When Co5Ni3Pt7 (space group I4mm) is calculated with r2SCAN meta-GGA, the calculated band gap is 0.0 eV.